Computed values

HSE06 run on Sr2NiCu (P63/mmc) finished: formation energy from the elements = 0.0 eV atom⁻¹
PBEsol run on NpGa6 (P4/mmm) finished: formation energy from the elements = 0.7 eV atom⁻¹
PBEsol run on ZrCo2Ge3 (I4/mmm) finished: formation energy from the elements = -0.5 eV atom⁻¹
r2SCAN+rVV10 run on TaTiRu3Co3 (P-4m2) (remark: doubtful: it includes the strain energy of another functional's geometry) finished: formation energy from the elements = -0.1 eV atom⁻¹
BEEF-vdW run on Tl2PbGe2Te4 (C2/m) (remark: doubtful: it includes the strain energy of another functional's geometry) finished: formation energy from the elements = -0.2 eV atom⁻¹
vdW-DF-C09 run on PdNi2AuIn2 (Cmmm) (remark: doubtful: it includes the strain energy of another functional's geometry) finished: formation energy from the elements = 0.0 eV atom⁻¹
vdW-DF-cx run on Mg2Pb (Fm-3m) finished: formation energy from the elements = -0.1 eV atom⁻¹; vs expt.: formation enthalpy = -50.1 kJ/mol (CaF2 type (C1), 298 K)
MACE-MPA-0 (machine-learned potential) run on ordered HgS0.5Se0.5 (I41/amd) finished: formation energy from the elements = 0.0 eV atom⁻¹